r2SCAN+rVV10 gives the ligand transfer F* + SiHCl(CH3)2 → Cl* + SiHF(CH3)2, which hands Cl to a top Ga atom (originally bonded to 5 F) on GaF$_{3}$(01-12), fivefold site (surface area of 2.01 nm² per cell) (remark: the ligand ends on another atom) a Cl-Ga distance in the product between the atoms that were meant to bond of 3.86 Å.